Simulation summary

1. Tl₂CoGaF₇ (Imma): r²SCAN net magnetic moment μ 0.0 μB/atom
2. HfVTiO6 (P3m1), at 15 GPa: r²SCAN net magnetic moment μ 0.1 μB/atom
3. AlVAs₂I₂ (Cm): SCAN net magnetic moment μ 0.2 μB/atom
4. NaFeSn₂O₆ (C2/c), +1.6% biaxial strain parallel to (001): r²SCAN (remark: not the ground state) net magnetic moment μ 0.5 μB/atom